Computed values

r2SCAN on r2SCAN+rVV10 geometries predicts that substitutionally doped 2H-MoTe2 (P63/mmc, Nb on Mo, site fraction 12.5%, N_Nb = 1.6×10²¹ cm⁻³) (ordered uncharged dopants in a bulk layered crystal, r2SCAN+rVV10-optimized lattice of the undoped material, spin-orbit effects ignored) (remark: not checked against measurements) has a number of free holes per dopant of 1.